surface dissociation step CH2CHCH* + * → CH2CCH* + H* on Al/Rh-terminated RhAl(110) / RPBE//rev-vdW-DF2 / activation barrier from the adsorbed reactant 0.94 eV
CHCHCHCHCCC* → CCHCHCHCCC* + H* on Mo(110) / rev-vdW-DF2 (remark: this method missed its lab check) / activation barrier from the adsorbed reactant 0.42 eV
Ta(NH2)Cl3* dissociation into TaCl3* + NH2* on the nitrogen-terminated (10-11) surface of ε-TaN / RPBE//rev-vdW-DF2 / activation barrier from the adsorbed reactant 0.39 eV
the reaction MoOCl3* → MoCl3* + O* on Si-terminated Mo3Si(110) / rev-vdW-DF2 (remark: this method missed its lab check; the barrier may be too low, as DFT didn't follow the whole path) / activation barrier from the adsorbed reactant 0.72 eV / energy of the transition state relative to the gas-phase reactant -2.52 eV
CH3C(C)CC(CH2)CH2* → CH3C(C)CC(CH)CH2* + H* on Ru(10-15) / optB88-vdW//rev-vdW-DF2 (remark: the same calculation in rev-vdW-DF2 missed its lab check) / activation barrier from the adsorbed reactant 0.67 eV
loss of CH3 from Al(N(CH3)2)(CH3)* to give Al(N(CH3)2)* and CH3* on the Al-terminated (110) surface of Al3Ta / r2SCAN+rVV10//rev-vdW-DF2 (remark: the same calculation in rev-vdW-DF2 missed its lab check) / activation barrier from the adsorbed reactant 1.16 eV
H loss from cyclic C(CHCH3)CHCHCHCH* to cyclic C(CHCH3)CCHCHCH* and adsorbed H on Si-terminated NiSi2(111) / r2SCAN+rVV10//rev-vdW-DF2 (remark: the same calculation in rev-vdW-DF2 missed its lab check) / activation barrier from the adsorbed reactant 1.61 eV / energy of the transition state relative to the gas-phase reactant -0.84 eV
Co(0001)-mediated cleavage BHN(C(CH3)(NCH(CH3)2))(CH(CH3)2)_ads → iPr-amd_ads + BH_ads, iPr-amd: N,N'-diisopropylacetamidinate / RPBE//rev-vdW-DF2 / activation barrier from the adsorbed reactant 1.61 eV
surface dissociation step CH2OH* + * → HCHO* + H* on Ni/Si-terminated NiSi(111) / rev-vdW-DF2 (remark: this method missed its lab check) / activation barrier from the adsorbed reactant 0.34 eV
SiH2Cl2* → SiH2Cl* + Cl* on the Si-terminated tetragonal WSi2(112) surface / optB88-vdW//rev-vdW-DF2 (remark: the same calculation in rev-vdW-DF2 missed its lab check) / activation barrier from the adsorbed reactant 0.49 eV / energy of the transition state relative to the gas-phase reactant 0.03 eV
dissociation of adsorbed CH3C(CH2)NH2 into CH2C(CH2)NH2* and H* on Si-terminated CoSi2(111) / optB88-vdW//rev-vdW-DF2 (remark: the same calculation in rev-vdW-DF2 missed its lab check) / activation barrier from the adsorbed reactant 0.84 eV / energy of the transition state relative to the gas-phase reactant -0.32 eV
dissociation of adsorbed CH2OH into HCHO* and H* on Si-terminated TaSi2(10-12) / rev-vdW-DF2 (remark: this method missed its lab check) / activation barrier from the adsorbed reactant 0.75 eV
Al(CH3)3* → Al(CH3)2* + CH3* on Rh(111) / rev-vdW-DF2 (remark: this method missed its lab check) / activation barrier from the adsorbed reactant 0.00 eV / energy of the transition state relative to the gas-phase reactant -2.22 eV
the reaction Al(CH3)ClF* → Al(CH3)F* + Cl* on Al/Ir-terminated IrAl(110) / optB88-vdW//rev-vdW-DF2 (remark: the same calculation in rev-vdW-DF2 missed its lab check) / activation barrier from the adsorbed reactant 0.36 eV / energy of the transition state relative to the gas-phase reactant -1.73 eV
IrH(PF3)3* → Ir(PF3)3* + H* on Ir(111) / RPBE//rev-vdW-DF2 (remark: the top lies below the separated reactants or products) / activation barrier from the adsorbed reactant -0.09 eV
dissociation of adsorbed SiH2Cl2 into adsorbed SiHCl2 and an adsorbed H atom on Si-terminated MnP-type RhSi(011) (axes b < a < c) / optB88-vdW//rev-vdW-DF2 (remark: the same calculation in rev-vdW-DF2 missed its lab check) / activation barrier from the adsorbed reactant 0.06 eV / energy of the transition state relative to the gas-phase reactant -0.48 eV
dissociation of adsorbed CH3I into adsorbed CH3 and adsorbed I on the Ru/Si-terminated (110) surface of CsCl-type RuSi / optB88-vdW//rev-vdW-DF2 (remark: the same calculation in rev-vdW-DF2 missed its lab check) / activation barrier from the adsorbed reactant 0.87 eV / energy of the transition state relative to the gas-phase reactant 0.03 eV
C2H2(ads) → 2 CH(ads) on CoSi(100) with Co/Si termination / rev-vdW-DF2 (remark: this method missed its lab check) / activation barrier from the adsorbed reactant 1.34 eV / energy of the transition state relative to the gas-phase reactant -0.73 eV
Ti(NH2)(HI)I* → Ti(NH2)I* + HI* on N/Ti-terminated TiN(100) / rev-vdW-DF2 (remark: this method missed its lab check; the top lies below the separated reactants or products) / activation barrier from the adsorbed reactant 0.12 eV
AlH–N(CH3)3 bond cleavage in adsorbed AlH(N(CH3)3), leaving AlH* and N(CH3)3*, on the Al/Ni-terminated (110) surface of NiAl / optB88-vdW//rev-vdW-DF2 (remark: the same calculation in rev-vdW-DF2 missed its lab check) / activation barrier from the adsorbed reactant 0.61 eV
SiH3SiH2(a) → SiH3(a) + SiH2(a) on the Si-terminated (111) surface of TiSi2 with the C54 structure / rev-vdW-DF2 (remark: this method missed its lab check) / activation barrier from the adsorbed reactant 0.21 eV
dissociation of adsorbed SiClI into SiI* and Cl* on Si-terminated NbSi2(10-12) / RPBE//rev-vdW-DF2 / activation barrier from the adsorbed reactant 0.38 eV
Mo(PF3)2(a) → Mo(PF3)(a) + PF3(a) at the Si-terminated MoSi2(112) surface, tetragonal polymorph / rev-vdW-DF2 (remark: this method missed its lab check) / activation barrier from the adsorbed reactant 1.40 eV
the reaction CHNH2* → CHNH* + H* on Si-terminated HfSi(210) (axes b < c < a) / rev-vdW-DF2 (remark: this method missed its lab check) / activation barrier from the adsorbed reactant 1.38 eV